VCu$_2$ (Cmcm, #63); LDA; electronic density of states near the Fermi level (within about 0.4 eV): 0.962 states/eV per atom
Sc$_5$TiZn$_6$ (Immm, #71); MACE-MPA-0 (machine-learned potential) (remark: without LO-TO splitting); top zone-centre optical mode: 206 cm⁻¹
Y$_2$MoO$_6$ (Ccce, #68); r²SCAN (remark: doubtful: it includes the strain energy of another functional's geometry); E$_f$: -3.24 eV atom⁻¹
C$_{10}$H$_6$Br$_2$AgI$_4$N$_2$ (P$\bar{1}$, #2); r2SCAN+D4; electronic density of states near the Fermi level (within about 0.4 eV): 0.113 states/eV per atom
AgAlGeSe$_4$ (I$\bar{4}$, #82); HSEsol; theoretical band gap: 2.48 eV; vs lab value: AgAlGeSe4 (phase not stated): optical gap = 2.02 eV (298 K)
Sr6SbP5 (P31m); B3PW91; theoretical min. direct gap: 2.129 eV
UCoSb (F$\bar{4}$3m, #216); MACE-MPA-0 (machine-learned potential); Voigt–Reuss–Hill shear modulus: 60.48 GPa; Hill-averaged Young's modulus: 154.9 GPa; C$_{11}$: 232.1 GPa; C$_{12}$: 60.61 GPa; C$_{44}$: 47.73 GPa; Voigt-Reuss-Hill Poisson ratio ν$_{VRH}$: 0.281
Lu4Co2NiZn (R-3m); LDA (remark: doubtful: it includes the strain energy of another functional's geometry); E$_f$: -0.31 eV atom⁻¹